Q: What does r2SCAN meta-GGA give for a configurationally random alloy of ZrFexCo1−xSi (x = 0.25) (space group Pnma, No. 62)?
A: The site-averaged size of the atomic-sphere spin moment on cobalt is 0.71 μ_B and the site-averaged size of the atomic-sphere spin moment on iron is 1.90 μ_B.

Q: What does r2SCAN meta-GGA give for a random alloy of Cr3.75W1.25Si3 (space group I4/mcm)?
A: The site-averaged size of the atomic-sphere spin moment on chromium is 1.75 μ_B and the site-averaged size of the atomic-sphere spin moment on tungsten is 0.06 μ_B.

Task: estimate the r2SCAN meta-GGA result for a configurationally random alloy of GdAlxSc1−xO3 (x = 0.375) (space group Pnma, No. 62).
Answer: site-averaged size of the atomic-sphere spin moment on gadolinium 6.85 μ_B

Q: What does r2SCAN meta-GGA give for a configurationally random alloy of V0.75Fe2.25Se4 (space group C2/m, No. 12)?
A: The site-averaged size of the atomic-sphere spin moment on iron is 3.41 μ_B, the site-averaged size of the atomic-sphere spin moment on vanadium is 1.67 μ_B and the site-averaged size of the atomic-sphere spin moment on selenium is 0.06 μ_B.

Task: estimate the r2SCAN meta-GGA result for a random alloy of Al0.625Mo0.375P (space group F-43m) (remark: The cell didn't keep the structure that is given, since its atoms lie 0.36 Å (rms) from their sites, so its values are those of a distorted form).
Answer: site-averaged size of the atomic-sphere spin moment on molybdenum 0.19 μ_B